r2SCAN with half a core hole run on amorphous oxide with a metal composition of In:Ga:Zn = 2:3:1, O atom (of a hydroxyl; neighbours Ga at 2.10 Å (which has 6 O), In at 2.29 Å (6 O), Zn at 2.32 Å (5 O); H at 0.989 Å; 0.99 Å from the defect) at interstitial H (charge +1; as a hydroxyl; nearest metals Ga at 2.5 Å, Zn at 2.6 Å, Zn at 2.8 Å, In at 2.9 Å and In at 2.9 Å), 1 eV broadening, energy scale calibrated to ZnO's measured peak (remark: such values missed their lab check; a learned potential made the glass) finished: onset of the O K-edge absorption (where the cross-section reaches 0.25 Mb) = 533.28 eV, centroid of the O K-edge absorption (over 528 to 548 eV) = 539.84 eV, peak energy of the O K-edge absorption (1st of 2 peaks) = 536.1 eV, peak energy of the O K-edge absorption (2nd of 2 peaks) = 540.6 eV
r2SCAN with half a core hole run on amorphous indium zinc oxide with an atomic In:Zn ratio of 1:1, hydroxyl's O at interstitial H (charge +1) (remark: such values missed their lab check; a learned potential made the glass; some sites aren't minima in HSE06; some sites include a lasting rearrangement of the glass) finished: onset of the O K-edge absorption (where the cross-section reaches 0.25 Mb, with 1 eV broadening, calibrated to ZnO's measured peak, mean over the 6 sites where it's bonded to 1 In and 2 Zn) = 533.54 eV, onset of the O K-edge absorption (where the cross-section reaches 0.25 Mb, with 1 eV broadening, calibrated to ZnO's measured peak, mean over the 4 sites where it's bonded to 3 Zn) = 533.59 eV, centroid of the O K-edge absorption (over 528 to 548 eV, with 1 eV broadening, calibrated to ZnO's measured peak, mean over 28 sites) = 539.91 eV, centroid of the O K-edge absorption (over 528 to 548 eV, with 1 eV broadening, calibrated to ZnO's measured peak, lowest of 28 sites) = 539.21 eV, centroid of the O K-edge absorption (over 528 to 548 eV, with 1 eV broadening, calibrated to ZnO's measured peak, highest of 28 sites) = 540.30 eV, scatter (1σ) of the centroid of the O K-edge absorption (over 28 sites) = 0.24 eV
r2SCAN with half a core hole run on amorphous oxide with a metal composition of In:Ga:Zn = 4:1:1, O atom (neighbours In at 2.09 Å (which has 6 O), In at 2.16 Å (5 O), In at 2.18 Å (5 O), In at 2.26 Å (7 O)), defect-free, quenched sample 7, rearranged to a lower form, 1 eV broadening, energy scale calibrated to ZnO's measured peak (remark: such values missed their lab check; a learned potential made the glass) finished: onset of the O K-edge absorption (where the cross-section reaches 0.25 Mb) = 531.40 eV, centroid of the O K-edge absorption (over 528 to 548 eV) = 538.69 eV, peak energy of the O K-edge absorption (1st of 2 peaks) = 533.2 eV, peak energy of the O K-edge absorption (2nd of 2 peaks) = 539.1 eV
r2SCAN with half a core hole run on amorphous Ga-Zn oxide (Ga:Zn = 1:1), O atom (neighbours Ga at 1.86 Å (which has 4 O), Ga at 1.87 Å (4 O), Zn at 1.99 Å (4 O)), defect-free, quenched sample 8, rearranged to a lower form, 1 eV broadening, energy scale calibrated to ZnO's measured peak (remark: such values missed their lab check; a learned potential made the glass) finished: onset of the O K-edge absorption (where the cross-section reaches 0.25 Mb) = 532.65 eV, centroid of the O K-edge absorption (over 528 to 548 eV) = 539.20 eV, peak energy of the O K-edge absorption (1st of 3 peaks) = 535.5 eV, peak energy of the O K-edge absorption (2nd of 3 peaks) = 538.3 eV, peak energy of the O K-edge absorption (3rd of 3 peaks) = 546.7 eV
r2SCAN with half a core hole run on amorphous indium zinc oxide with an atomic In:Zn ratio of 2:1, O atom (neighbours Zn at 2.05 Å (which has 5 O), In at 2.07 Å (5 O), In at 2.20 Å (5 O), In at 2.38 Å (6 O); 3.78 Å from the defect) at an O vacancy (charge 0; the missing O was bonded to 3 In and 1 Zn; nearest metals Zn at 1.8 Å, In at 1.8 Å, In at 2.5 Å, In at 2.7 Å and Zn at 3.8 Å), 1 eV broadening, energy scale calibrated to ZnO's measured peak (remark: such values missed their lab check; a learned potential made the glass) finished: onset of the O K-edge absorption (where the cross-section reaches 0.25 Mb) = 530.96 eV, centroid of the O K-edge absorption (over 528 to 548 eV) = 538.10 eV, peak energy of the O K-edge absorption (1st of 3 peaks) = 534.8 eV, peak energy of the O K-edge absorption (2nd of 3 peaks) = 537.7 eV, peak energy of the O K-edge absorption (3rd of 3 peaks) = 539.5 eV
LAK with a full core hole on r2SCAN geometries run on amorphous oxide with a metal composition of In:Ga:Zn = 3:1:2, O atom (of a hydroxyl; neighbours In at 2.08 Å (which has 6 O), In at 2.13 Å (6 O), Zn at 2.15 Å (5 O); H at 1.005 Å; 1.01 Å from the defect) at interstitial H (charge +1; as a hydroxyl; nearest metals In at 2.5 Å, Ga at 2.5 Å, In at 2.6 Å, In at 2.7 Å and Zn at 2.8 Å), 1 eV broadening, energy scale calibrated to ZnO's measured peak (remark: such values missed their lab check; a learned potential made the glass) finished: onset of the O K-edge absorption (where the cross-section reaches 0.25 Mb) = 533.30 eV, centroid of the O K-edge absorption (over 528 to 548 eV) = 539.79 eV, peak energy of the O K-edge absorption (1st of 3 peaks) = 534.3 eV, peak energy of the O K-edge absorption (2nd of 3 peaks) = 539.8 eV, peak energy of the O K-edge absorption (3rd of 3 peaks) = 542.2 eV
LAK with a full core hole on r2SCAN geometries run on amorphous gallium zinc oxide with an atomic Ga:Zn ratio of 5:1, O atom (neighbours Ga at 1.85 Å (which has 4 O), Ga at 1.86 Å (5 O), Ga at 1.92 Å (5 O)), defect-free, quenched sample 5, 1 eV broadening, energy scale calibrated to ZnO's measured peak (remark: such values missed their lab check; a learned potential made the glass) finished: onset of the O K-edge absorption (where the cross-section reaches 0.25 Mb) = 532.79 eV, centroid of the O K-edge absorption (over 528 to 548 eV) = 539.33 eV, peak energy of the O K-edge absorption (1st of 4 peaks) = 534.7 eV, peak energy of the O K-edge absorption (2nd of 4 peaks) = 537.6 eV, peak energy of the O K-edge absorption (3rd of 4 peaks) = 541.0 eV, peak energy of the O K-edge absorption (4th of 4 peaks) = 542.6 eV
r2SCAN with half a core hole run on amorphous indium gallium oxide with an atomic In:Ga ratio of 1:2, O atom (neighbours Ga at 1.84 Å (which has 4 O), Ga at 1.91 Å (4 O), Ga at 1.94 Å (3 O); 2.43 Å from the defect) at an O vacancy (charge 0; the missing O was bonded to 2 In and 1 Ga; nearest metals Ga at 1.4 Å, In at 2.1 Å, In at 2.5 Å, Ga at 2.9 Å and Ga at 3.3 Å), 1 eV broadening, energy scale calibrated to ZnO's measured peak (remark: such values missed their lab check; a learned potential made the glass) finished: onset of the O K-edge absorption (where the cross-section reaches 0.25 Mb) = 532.93 eV, centroid of the O K-edge absorption (over 528 to 548 eV) = 539.02 eV, peak energy of the O K-edge absorption (the only peak) = 537.3 eV